Computed values

InOBr (indium oxybromide) (space group Pmmn) by hybrid DFT (HSE06) → calculated minimum direct band gap 3.37 eV